Simulation summary

HSE predicts that N on O's site next to interstitial H in alpha-quartz SiO2 in P3221 (net spin 1 μB at charge -1 and 0 μB at charge -2, in a metastable form at charge -2) (remark: one charge is never the lowest (negative U); the pair isn't bound at some charges; one vibration describes it poorly; from an extrapolated curve; such values missed their lab check) has a Huang–Rhys factor S for relaxation in charge state -2 from the geometry of charge state -1 of 63.
HISS gives the nitrogen–titanium complex (N_{i}–Ti_{Hf}) in monoclinic HfO2 in P21/c (net spin 0 μB at charge -1 and 1 μB at charge -2, in a metastable form at charge -2) (remark: one charge is never the lowest (negative U); one vibration describes it poorly; such values missed their lab check) a Huang–Rhys factor S for relaxation in charge state -1 from the geometry of charge state -2 of 40, an effective phonon energy ħΩ in charge state -1, along the -1/-2 configuration coordinate of 26 meV, a Huang–Rhys factor S for relaxation in charge state -2 from the geometry of charge state -1 of 32, an effective phonon energy ħΩ in charge state -2, along the -1/-2 configuration coordinate of 29 meV and a FWHM at 0 K of the luminescence from electron capture by a centre of charge -1 of 0.43 eV.
HSE predicts that tellurium replacing oxygen (Te_{O}) in c-In2O3 (net spin 0 μB at charge +6 and 1 μB at charge +5, in a metastable form at charge +6) (remark: it has rearranged away from the named sites; a lower state was found; one charge is never the lowest (negative U); an unsure charge correction; one vibration describes it poorly; such values missed their lab check) has a Huang–Rhys factor S for relaxation in charge state +6 from the geometry of charge state +5 of 51, an effective phonon energy ħΩ in charge state +6, along the +6/+5 configuration coordinate of 30 meV and an effective phonon energy ħΩ in charge state +5, along the +6/+5 configuration coordinate of 25 meV.
DD-r2SCAN gives oxygen replacing arsenic (O_{As}) in zinc-blende GaAs in F-43m (net spin 1 μB at charge 0 and 0 μB at charge -1) (remark: one charge is never the lowest (negative U); one vibration describes it poorly; from an extrapolated curve; such values missed their lab check) a Huang–Rhys factor S for relaxation in charge state 0 from the geometry of charge state -1 of 65.